First-principles data

At the r2SCAN+rVV10 level, Si0.5Ge0.5(100) p(2×2) buckled-dimer surface with 13.1 O atoms nm⁻² adsorbed on the initially clean surface (1.23 nm² cell) (remark: a rebuilt layer, which a real surface needn't reach; from a provisional projection; one random arrangement of the alloy) shows an average O-Si ICOHP for added O bonded to 2 Si (at least one of them more than 0.6 Å above the O) of -8.61 eV and an average order of the O–Si bonds as given by ICOBI for introduced oxygen (coordinated by 2 Si, at least one exceeding its height by more than 0.6 Å) of 0.75.